Simulation summary

Within HSE06, the (110) facet of zinc-blende CdSe (13.1 Å thin film) is found to have a valence band maximum below the vacuum level of 6.27 eV. As measured, CdSe (wurtzite, P63mc) has an ionisation energy of 6.62 eV ((110) face, photothreshold).
The (11-20) facet of trigonal ordered Cd0.5Zn0.5O (space group P3m1) (5.2 Å thin film) was studied in PBE+D3(BJ), where its valence band maximum below the vacuum level equals 5.82 eV.
Within PBE, the (10-10) facet of hexagonal InScO3 (space group P63/mmc) (12.0 Å thin film) is found to have a valence band maximum below the vacuum level of 5.42 eV.
Within HSE06, the (11-20) facet of rhombohedral ordered AlP0.5As0.5 (space group R3m) (6.0 Å thin film) is found to have a valence band maximum below the vacuum level of 5.90 eV.
A two-dimensional (2D) nanosheet of rhombohedral Tl2O (space group R-3m) (3-layer slab) was studied in LDA, where its valence band maximum below the vacuum level equals 5.04 eV.
The (101) surface of NaGaTe2 (space group I4/mcm) (15.5 Å film) was studied in r2SCAN, where its valence band maximum below the vacuum level equals 5.12 eV.
A two-dimensional (2D) nanosheet of tetragonal MgSn3O4 (space group I4mm) (thickness 1 layer) was studied in rev-vdW-DF2 (remark: doubtful), where its valence band maximum below the vacuum level equals 5.45 eV.
Within PBE, the (110) facet of tetragonal ordered PbS0.5Se0.5 (space group P4/mmm) (6.0 Å thin film) is found to have a valence band maximum below the vacuum level of 4.32 eV.
Within PBE, a two-dimensional (2D) nanosheet of SnTeSe (remark: doubtful) is found to have a valence band maximum below the vacuum level of 5.53 eV.
Within PBE, the (110) facet of diamond (C) (5.0 Å film with H-terminated surfaces) is found to have a valence band maximum below the vacuum level of 3.50 eV.
Within revPBE+D3, a copper dopant on a lead site in a sheet of PbSn3O4 (1 of 4 replaced) (remark: doubtful) is found to have a valence band maximum below the vacuum level of 4.22 eV.
Within SCAN, the (110) facet of zinc-blende GaSb (12.8 Å thin film) is found to have a valence band maximum below the vacuum level of 4.56 eV. Experimentally, it has an ionisation energy of 4.76 eV (single crystal, (110) face, photoelectric threshold).
The (11-20) surface of HfSiC2 (space group P3m1) (6.6 Å film) was studied in PBE, where its valence band maximum below the vacuum level equals 4.00 eV.
The (110) surface of SrMgSe2 (space group P4/mmm) (14.8 Å film) was studied in revTPSS, where its valence band maximum below the vacuum level equals 4.45 eV.
A two-dimensional (2D) nanosheet of rhombohedral BiSbSeTe2 (space group R3m) (3-layer slab) was studied in optB88-vdW (remark: doubtful), where its valence band maximum below the vacuum level equals 4.58 eV.
Within LDA, the (111) facet of c-Si (6.3 Å film with H-terminated surfaces) is found to have a valence band maximum below the vacuum level of 5.02 eV.